| Formula | System | Method | Remark | Closest-contact distance between adsorbate Co and surface Cl atoms not bonded to each other [Å] |
|---|---|---|---|---|
| CoCp(CO)2 adsorbed on Si0.5Ge0.5(100)-(2×1), with one Cl on each dimer atom | adsorbed without dissociation, 0.82/nm² | r2SCAN+rVV10 | one random arrangement of the alloy | 3.53 |